Calculated properties

Task: estimate the HISS + one-dimensional multiphonon theory with HSE06 coupling result for Cu replacing La in hexagonal La<sub>2</sub>O<sub>3</sub> (net spin 1 μB at charge -1 and 0 μB at charge -2) (remark: it has rearranged away from the named sites; one vibration describes it poorly; such values missed their lab check badly, and real capture can be far faster).
Answer: direct multiphonon capture cross-section at 300 K (electron capture at charge -1) 2.1e-18 cm²

Task: estimate the HSE06 + one-dimensional multiphonon theory result for Be replacing Si in beta-SiC (net spin 2 μB at charge 0 and 1 μB at charge -1) (remark: the spin is unsure; the carrier changes its orbital on the way; from an extrapolated curve; near or past the s-wave limit, so it only shows fast capture; such values missed their lab check badly, and real capture can be far faster).
Answer: direct multiphonon capture cross-section at 300 K (hole capture at charge -1) 3.4e-13 cm², direct multiphonon capture cross-section at 150 K (hole capture at charge -1) 6.8e-13 cm², direct multiphonon capture cross-section at 450 K (hole capture at charge -1) 2.3e-13 cm², direct multiphonon capture coefficient at 300 K (hole capture at charge -1) 3e-06 cm³/s and activation energy of the capture cross-section near 300 K (hole capture at charge -1) -0.03 eV

Task: estimate the HSE06 + one-dimensional multiphonon theory result for Ge on Si's site next to P on Si's site in beta-Si3N4 [P63/m] (net spin 1 μB at charge 0 and 0 μB at charge -1, in a metastable form at charge -1) (remark: one charge is never the lowest (negative U); from an extrapolated curve; other routes probably dominate; such values missed their lab check badly, and real capture can be far faster).
Answer: direct multiphonon capture cross-section at 300 K (hole capture at charge -1) 2.8e-23 cm², direct multiphonon capture cross-section at 150 K (hole capture at charge -1) 5.5e-24 cm², direct multiphonon capture cross-section at 450 K (hole capture at charge -1) 2.2e-22 cm², direct multiphonon capture coefficient at 300 K (hole capture at charge -1) 3.2e-16 cm³/s and activation energy of the capture cross-section near 300 K (hole capture at charge -1) 0.11 eV

Task: estimate the r2SCAN + one-dimensional multiphonon theory with HSE06 coupling result for Os replacing Ti in antiferrodistortive SrTiO<sub>3</sub> (net spin 2 μB at charge 0 and 1 μB at charge -1) (remark: the carrier changes its orbital on the way; depends on the cell's size; may include a distortion of the host itself; from an extrapolated curve; other routes probably dominate; such values missed their lab check badly, and real capture can be far faster).
Answer: direct multiphonon capture cross-section at 300 K (hole capture at charge -1) 4e-22 cm²

Task: estimate the r2SCAN + one-dimensional multiphonon theory with HSE06 coupling result for Rh on In's site in zinc-blende InP [F-43m] (net spin 2 μB at charge 0 and 3 μB at charge -1) (remark: the spin is unsure; such values missed their lab check badly, and real capture can be far faster).
Answer: direct multiphonon capture cross-section at 300 K (electron capture at charge 0) 1e-17 cm²

Q: What does HSE06 + one-dimensional multiphonon theory give for a defect pair of Mg replacing In and a missing O atom in bixbyite In<sub>2</sub>O<sub>3</sub> [Ia-3] (on the In site with 6 O neighbours at a mean 2.19 Å, net spin 1 μB at charge +2 and 0 μB at charge +1, in a metastable form at charge +1) (remark: other routes probably dominate; such values missed their lab check badly, and real capture can be far faster)?
A: The direct multiphonon capture cross-section at 300 K (electron capture at charge +2) is 3.2e-16 cm², the direct multiphonon capture cross-section at 150 K (electron capture at charge +2) is 1.1e-16 cm², the direct multiphonon capture cross-section at 450 K (electron capture at charge +2) is 6.2e-16 cm², the direct multiphonon capture coefficient at 300 K (electron capture at charge +2) is 7.9e-09 cm³/s and the activation energy of the capture cross-section near 300 K (electron capture at charge +2) is 0.05 eV.

Q: What does r2SCAN + one-dimensional multiphonon theory with HSE06 coupling give for a defect pair of Al replacing Ga and interstitial O in InGaZnO<sub>4</sub> [P2/m] (with its cations ordered, net spin 1 μB at charge +1 and 0 μB at charge 0) (remark: one charge would lose its carrier to a band; from an extrapolated curve; other routes probably dominate; such values missed their lab check badly, and real capture can be far faster)?
A: The direct multiphonon capture cross-section at 300 K (electron capture at charge +1) is 1.6e-22 cm².

Task: estimate the HSE06 + one-dimensional multiphonon theory result for a defect pair of Li replacing Ga and Zn replacing Ga in α-GaN (net spin 1 μB at charge 0 and 2 μB at charge -1, in a metastable form at charge -1) (remark: from an extrapolated curve; other routes probably dominate; such values missed their lab check badly, and real capture can be far faster).
Answer: direct multiphonon capture cross-section at 300 K (hole capture at charge -1) 3.2e-24 cm², direct multiphonon capture cross-section at 450 K (hole capture at charge -1) 7.2e-23 cm², direct multiphonon capture coefficient at 300 K (hole capture at charge -1) 3.2e-17 cm³/s and activation energy of the capture cross-section near 300 K (hole capture at charge -1) 0.17 eV

Q: What does DD-r2SCAN + one-dimensional multiphonon theory with HSE06 coupling give for Cd on Si's site in diamond cubic Si [Fd-3m] (net spin 1 μB at charge -1 and 0 μB at charge -2) (remark: the carrier changes its orbital on the way; from an extrapolated curve; other routes probably dominate; such values missed their lab check badly, and real capture can be far faster)?
A: The direct multiphonon capture cross-section at 300 K (hole capture at charge -2) is 9.4e-24 cm².

Task: estimate the HSE06 + one-dimensional multiphonon theory result for Mo replacing Al in w-AlN (net spin 1 μB at charge +2 and 2 μB at charge +1) (remark: from an extrapolated curve; other routes probably dominate; such values missed their lab check badly, and real capture can be far faster).
Answer: direct multiphonon capture cross-section at 300 K (hole capture at charge +1) 5.3e-23 cm², direct multiphonon capture cross-section at 150 K (hole capture at charge +1) 4.7e-24 cm², direct multiphonon capture cross-section at 450 K (hole capture at charge +1) 2.3e-22 cm², direct multiphonon capture coefficient at 300 K (hole capture at charge +1) 4.9e-16 cm³/s and activation energy of the capture cross-section near 300 K (hole capture at charge +1) 0.09 eV

Q: What does r2SCAN + one-dimensional multiphonon theory with HSE06 coupling give for a defect pair of Si replacing Hf and a missing O atom in monoclinic HfO<sub>2</sub> [P2<sub>1</sub>/c] (on the O site with 3 Hf neighbours at a mean 2.08 Å, net spin 1 μB at charge +1 and 0 μB at charge 0, in a metastable form at charge 0) (remark: one charge is never the lowest (negative U); near or past the s-wave limit, so it only shows fast capture; such values missed their lab check badly, and real capture can be far faster)?
A: The direct multiphonon capture cross-section at 300 K (electron capture at charge +1) is 4.4e-13 cm².

Task: estimate the DD-r2SCAN + one-dimensional multiphonon theory with HSE06 coupling result for Cl replacing O in cubic Y<sub>2</sub>O<sub>3</sub> (net spin 0 μB at charge +1 and 1 μB at charge 0) (remark: from an extrapolated curve; near or past the s-wave limit, so it only shows fast capture; such values missed their lab check badly, and real capture can be far faster).
Answer: direct multiphonon capture cross-section at 300 K (electron capture at charge +1) 8.7e-13 cm²

Q: What does DD-r2SCAN + one-dimensional multiphonon theory with HSE06 coupling give for a defect pair of Hf replacing Ga and a missing Ga atom in β-Ga<sub>2</sub>O<sub>3</sub> [C2/m] (on the Ga site with 4 O neighbours at a mean 1.84 Å and the Ga site with 4 O neighbours at a mean 1.84 Å, net spin 2 μB at charge 0 and 1 μB at charge -1) (remark: it has rearranged away from the named sites; one charge is never the lowest (negative U); from an extrapolated curve; such values missed their lab check badly, and real capture can be far faster)?
A: The direct multiphonon capture cross-section at 300 K (electron capture at charge 0) is 4.8e-20 cm².

Task: estimate the HSE06 + one-dimensional multiphonon theory result for Al on the As site in zinc-blende AlAs (net spin 2 μB at charge +2 and 3 μB at charge +1) (remark: one charge is never the lowest (negative U); such values missed their lab check badly, and real capture can be far faster).
Answer: direct multiphonon capture cross-section at 300 K (hole capture at charge +1) 2.7e-17 cm², direct multiphonon capture cross-section at 150 K (hole capture at charge +1) 5.4e-19 cm², direct multiphonon capture cross-section at 450 K (hole capture at charge +1) 1.1e-16 cm², direct multiphonon capture coefficient at 300 K (hole capture at charge +1) 3.3e-10 cm³/s and activation energy of the capture cross-section near 300 K (hole capture at charge +1) 0.11 eV

Task: estimate the r2SCAN + one-dimensional multiphonon theory with HSE06 coupling result for Pd replacing Ga in zinc-blende GaAs (net spin 3 μB at charge 0 and 2 μB at charge -1) (remark: the spin is unsure; from an extrapolated curve; other routes probably dominate; such values missed their lab check badly, and real capture can be far faster).
Answer: direct multiphonon capture cross-section at 300 K (electron capture at charge 0) 3.8e-20 cm² and direct multiphonon capture cross-section at 300 K (hole capture at charge -1) 2e-16 cm²

Task: estimate the HISS + one-dimensional multiphonon theory with HSE06 coupling result for a defect pair of N replacing O and a missing O atom in α-Al<sub>2</sub>O<sub>3</sub> [R-3c] (net spin 0 μB at charge +1 and 1 μB at charge 0) (remark: other routes probably dominate; such values missed their lab check badly, and real capture can be far faster).
Answer: direct multiphonon capture cross-section at 300 K (electron capture at charge +1) 6.8e-24 cm²